1. freestanding (001)-oriented monoclinic HfO2 (P21/c) thin film with a thickness of 6 cation layers, +3% equibiaxial strain, adsorbate-free: r2SCAN+rVV10 (remark: not checked against measurements) ⟨d_bond⟩ in cation layer 1 from the surface (both faces averaged) 2.048 Å, ⟨d_bond⟩ in cation layer 2 from the surface (both faces averaged) 2.106 Å, ⟨d_bond⟩ in cation layer 3 from the surface (both faces averaged) 2.131 Å